Simulation summary

We ran HSE06 ΔSCF on r2SCAN+rVV10 geometries on a C atom (in C12H30HfN3; bonded to 2 H, N and C; one of 6 alike) of the adsorbed product of the step O-H* + Hf(NEt2)4 → O-Hf(NEt2)3* + HNEt2 on low-cristobalite SiO2 (101) facet terminated by single silanols at 4.9/nm² (coverage 0.61 per nm²) (remark: not checked against measurements; the product may have lower forms) and found that its core-level C 1s binding-energy shift (relative to C bonded to 2 H, N and C in gaseous Hf(NEt2)4, a mean over 8 such atoms) is -0.14 eV.